optB88-vdW//rev-vdW-DF2 run on the reaction Co(iPr-amd)2* → Co(CH3CH(CH3)NC(CH2)NCH(CH3)CH3)(iPr-amd)* + H* on Co/Si-terminated CoSi2(110), iPr-amd: N,N'-diisopropylacetamidinate (remark: this method puts whole depositions too far uphill) finished: ΔE of reaction with adsorbates at infinite separation = -0.14 eV
r²SCAN run on Cl on O's site in amorphous In-Zn oxide (In:Zn = 1:5) (remark: a learned potential made the glass; not checked against measurements; the sites that gave a value needn't be typical; some of the neutral vacancies are shallow in r2SCAN, and may ionise in a larger cell) finished: standard deviation over sites of the Fermi level, counted upwards from the conduction band minimum, at which the ion takes two electrons and parts into a neutral O vacancy and a distant ion (charge +1) = 0.21 eV
r²SCAN run on monoclinic HfO2, Ca_Hf-Cu_i, ground-state configuration in each charge state (remark: not checked against measurements) finished: (+/0) charge transition level above the VBM = 0.77 eV, shift per unit pressure of the (+1/0) defect level measured from the valence band edge, ET − EV = 2 meV/GPa, pressure coefficient of the energy separation from the (+1/0) level up to the CBM = 4 meV/GPa
rev-vdW-DF2//r2SCAN+rVV10 run on bare Pt(111), reaction NMe2* + H* → HNMe2 (ligand's removal by adsorbed hydrogen; following HNMe2 → NMe2* + H*), 1.07 nm² cell (remark: not checked against measurements; its electronic state is in doubt) finished: ΔE‡ = 0.49 eV, ΔE‡_rev (adsorbed products) = 1.20 eV, overall energy barrier including desorption (largest rise from any state to a later one) = 1.44 eV
rev-vdW-DF2 run on H in place of one Si atom in the top plane of the Si-terminated IrSi(011) surface, axes b < a < c, H sits at the side of the vacancy, whose formation is included (remark: this method missed its lab check on pure metals) finished: substitutional energy of H in place of Si (H from ½ H2 gas, Si to bulk Si) = 1.71 eV
GGA-PBEsol run on amorphous InGaZnO4 surface with 6.9 OH groups per nm², band of the antisymmetric Si-C stretch of CH3 bonded to Si (mixed with the rock of CH3 bonded to Si; 2 modes per cell) at the reacting site after the step O-H* + SiMe3(NMe2) → O-SiMe3* + HNMe2, supercell cross-section 1.2 nm² (remark: such values missed their lab check in r2SCAN+rVV10; one small patch, and a learned potential made the glass; the product may have lower forms) finished: ω_harm (intensity-weighted mean) = 657 cm-1
ωB97M-V//ωB97X-D3(BJ) run on gas-phase dissociation Ir(iPr-amd)(C2H4)⁺ → Ir(C2H4)⁺ + iPr-amd, iPr-amd: N,N'-diisopropylacetamidinato (remark: not checked against measurements) finished: E_diss at 0 K = 5.10 eV
HSE run on alpha-Al2O3, Zn_Al-Cu_i, charge +1, spin 1/2, about C1 symmetry, nucleus: Al with 6 O at 1.83 to 1.97 Å and 1 Cu at 2.28 Å, 2.28 Å from the atom with the most spin (remark: the isotropic part lacks core polarization) finished: smallest-magnitude principal value of the ²⁷Al hyperfine tensor = -3.21 MHz, ²⁷Al principal hyperfine constant Aii (middle in magnitude) = -5.72 MHz, largest-magnitude principal component of A(²⁷Al) = -6.25 MHz
HSE run on wurtzite Zn0.67Mg0.33O with Ca on 16.7% of the cation sites, stress-free, one quasi-random Zn24Mg16Ca8O48 cell (remark: not checked against measurements) finished: open-circuit longitudinal sound velocity along the c axis = 6.50 km/s
optB88-vdW//rev-vdW-DF2 run on reaction Ni(iPr-amd)2(g) + 4 SiH3Cl(g) → NiSi2(s) + 2 CH3CH(CH3)NCHCH3(g) + 2 SiCl2(g) + 2 CH3CN(g) + C2H2(g) + 8 H2(g), iPr-amd: N,N'-diisopropylacetamidinate (remark: this method missed its lab check, putting depositions too far uphill) finished: reaction energy (electronic) = 6.83 eV, ΔG_rxn (200 °C, each gas at 1 bar) = -1.08 eV, ΔG_rxn (300 °C, each gas at 1 bar) = -2.49 eV, ΔG_rxn (400 °C, each gas at 1 bar) = -3.90 eV
RPBE on rescaled r2SCAN geometries run on Cu (space group Fm-3m), Mn-B pair (Mn on Cu's site and interstitial B), 108-site supercell, 4.07 Å apart, sharing 1 host neighbour, B beside 6 Cu (remark: not checked against measurements; the lone B has another site of nearly the same energy) finished: E_bind (> 0 attractive, < 0 repulsive) = 0.008 eV
HSE06 ΔSCF on r2SCAN+rVV10 geometries run on amorphous SiO2 with a surface OH density of 4.1 nm⁻², C atom (in C4H11O2Si; bonded to 3 H and O) of the adsorbed product of the step O-Si(nPr)(OMe)2* + H2O → O-Si(nPr)(OH)(OMe)* + MeOH (earlier: Si(nPr)(OMe)3 binds at O-H and loses OMe as MeOH), at a coverage of 0.69/nm² (remark: not checked against measurements; one small patch, and a learned potential made the glass; the surface is metastable, as it has a lower form; the product may have lower forms) finished: core-level C 1s binding-energy shift (relative to C bonded to 3 H and O in gaseous Si(nPr)(OMe)3, a mean over 3 such atoms) = -0.09 eV